DFT results

crystal, space group, theory, result
FeNiP4, No. 10, r2SCAN meta-GGA, elastic modulus c46 0.4 GPa
C7H7NO6Sr, No. 2, r²SCAN+rVV10, elastic modulus c44 29.3 GPa; elastic modulus c55 15.2 GPa; elastic modulus c66 11.8 GPa; elastic modulus c14 3.6 GPa; elastic modulus c15 1.5 GPa; elastic modulus c16 -1.1 GPa